When CuRhSe₂ (P3m1) is calculated with r²SCAN, the magnetic moment is 0.00 μB/atom.